Calculated properties

CsGdGeSe$_{4}$ in P2$_{1}$2$_{1}$2$_{1}$; PBE+U; ΔH$_{f}$: -1.4 eV per atom